DFT results

According to PBEsol, NiFeAs (space group P-62m, hexagonal) (remark: not the ground state) has a bulk modulus B0 of 189 GPa.
According to PBEsol, MgCd3Se3Te (space group P3m1, trigonal) has a bulk modulus B0 of 47 GPa.
At the PBEsol level, GaAuTiSc (space group P4mm, tetragonal) shows a bulk modulus B0 of 117 GPa.
According to MACE-MPA-0 (machine-learned potential), RhNbZr2 (space group P4/mmm, tetragonal) (remark: doubtful: the cell is unstable against strain in DFT) has a bulk modulus B0 of 139 GPa.